Q: What does r2SCAN+rVV10 on rescaled rev-vdW-DF2 geometries give for one Mo-for-Al substitution 4.0 Å deep in Al₃Ta(110) with Al termination (remark: the same calculation in rev-vdW-DF2 missed its lab check on pure metals)?
A: The substitution energy (Mo taken from solid Mo, Al returned to solid Al) is 1.54 eV.

Q: What does BEEF-vdW on rescaled rev-vdW-DF2 geometries give for O in place of one N atom in the top plane of the TiN(100) surface (remark: the same calculation in rev-vdW-DF2 missed its lab check on pure metals)?
A: The substitution energy (O taken from gaseous H2O minus H2, N returned to gaseous NH3 minus 3/2 H2) is -0.66 eV.

Task: estimate the rev-vdW-DF2 result for one In-for-Si substitution 4.2 Å deep in TaSi₂(101̄2) with Si termination (remark: this method missed its lab check on pure metals).
Answer: substitution energy (In taken from gaseous InH3 minus 3/2 H2, Si returned to solid Si) -0.14 eV

Q: What does rev-vdW-DF2 give for F substituting for one Co atom at a depth of 4.3 Å in Co/Si-terminated CoSi(100) (remark: this method missed its lab check on pure metals; the clean slab may be magnetic)?
A: The substitution energy (F taken from gaseous HF minus ½ H2, Co returned to ferromagnetic solid Co) is 3.71 eV.

Q: What does rev-vdW-DF2 give for Si-terminated ZrSi₂(021) with one Zr atom 1.1 Å below the surface replaced by O (axes c < a < b, O relaxes off the site) (remark: this method missed its lab check on pure metals; metastable, as the impurity lies over 1 eV lower away from the site)?
A: The substitution energy (O taken from gaseous H2O minus H2, Zr returned to solid Zr) is 3.33 eV and the segregation energy (from the like site 4.6 Å deep, negative if this site is favored) is -0.80 eV.

Q: What does r2SCAN+rVV10 on rescaled rev-vdW-DF2 geometries give for one Cl-for-Al substitution 5.4 Å deep in Al₃Ti(110) with Al termination (remark: the same calculation in rev-vdW-DF2 missed its lab check on pure metals)?
A: The substitution energy (Cl taken from gaseous HCl minus ½ H2, Al returned to solid Al) is 2.52 eV.

Q: What does BEEF-vdW on rescaled rev-vdW-DF2 geometries give for the tetragonal MoSi₂(110) surface (Mo/Si-terminated) containing one O-on-Si point defect at a depth of 2.3 Å (remark: the same calculation in rev-vdW-DF2 missed its lab check on pure metals)?
A: The substitution energy (O taken from gaseous H2O minus H2, Si returned to solid Si) is 3.58 eV and the segregation energy (from the like site 4.5 Å deep, negative if this site is favored) is -0.23 eV.

Q: What does BEEF-vdW on rescaled rev-vdW-DF2 geometries give for substitutional B (Si site, 2.6 Å deep) in Si-terminated RhSi(011) (MnP prototype) (indexed with b < a < c) (remark: the same calculation in rev-vdW-DF2 missed its lab check on pure metals)?
A: The substitution energy (B taken from gaseous BH3 minus 3/2 H2, Si returned to solid Si) is 0.93 eV and the segregation energy (from the like site 4.2 Å deep, negative if this site is favored) is -0.06 eV.